First-principles data

We ran r2SCAN+rVV10 on the 197Au nuclear gamma resonance (NGR) spectrum of triclinic Rb2AuGaCl6 (P1, #1) and found that its Mössbauer quadrupole splitting of gold is -4.28 mm/s, its Au-site Vzz is -40.3 ×10²¹ V/m² and its EFG asymmetry parameter η at the Au site is 0.05. We ran r2SCAN on trigonal Ba3Fe2AlO9 (P-3m1, #164) and found that its Curie temperature is 290 K, its spin-wave stiffness coefficient is 175 meV Å² and its exchange constant A is 2.9 pJ/m. We ran r2SCAN+rVV10 shifted to the HSE06 gap on orthorhombic SrSnTeSe (Pmm2, #25) and found that its direct absorption coefficient at 589 nm is 40 per μm. When monoclinic Ca2Ir2Sn2B (C2/m, #12) is calculated with r2SCAN, the magnitude of the Ir quadrupole coupling constant is 113 MHz and the highest zero-field quadrupole resonance frequency of the Ir nuclei is 57.1 MHz. We ran r2SCAN on rhombohedral Nb3Cr (R-3m, #166) and found that its AU is 0.39. When hexagonal Ti4CuAuN2 (P-6m2, #187) is calculated with r2SCAN, the magnitude of the Au quadrupole coupling constant is 457 MHz and the highest zero-field quadrupole resonance frequency of the Au nuclei is 229 MHz. When triclinic MgFe4P12O36 (P1, #1) is calculated with r2SCAN+U, the elastic constant C26 is 1.5 GPa and the elastic constant C36 is -1.8 GPa. When Fe6RhIr (P4/mmm) is calculated with r2SCAN+SOC, the orbital moment μL of Rh for spins parallel to the c axis is 0.062 Bohr magnetons, the orbital moment μL of Ir for spins parallel to the c axis is 0.107 Bohr magnetons, the m_orb(Rh) for M ∥ a is 0.065 Bohr magnetons and the m_orb(Ir) for M ∥ a is 0.094 Bohr magnetons.